Calculations on a substitutional Au impurity paired with the vanadium interstitial in Si (defect charge -1, electron spin 3/2, point symmetry close to C_3v) with PBEsol on HSE06 geometries (remark: sensitive to the k-mesh) yield a net spin magnetization summed over all Au sites of 0.00 electrons, a net spin magnetization summed over all Si sites of 1.45 electrons and a net spin magnetization summed over all V sites of 1.56 electrons. With DFT-HSE06, we obtain for Au substituting for Mg (Au_Mg) in MgO (charge 0, spin 1/2, about D4h symmetry) a net spin magnetization summed over all Au sites of 0.54 electrons, a net spin magnetization summed over all Mg sites of 0.01 electrons and a net spin magnetization summed over all O sites of 0.45 electrons. With PBEsol on HSE06 geometries, we obtain for Au substituting for Sn (Au_Sn) in cassiterite (SnO2) (-1 charge state, total spin 1, close to D2h) (remark: the ground state is unsure) a net spin magnetization summed over all Au sites of 0.89 electrons, a net spin magnetization summed over all O sites of 1.04 electrons and a net spin magnetization summed over all Sn sites of 0.07 electrons.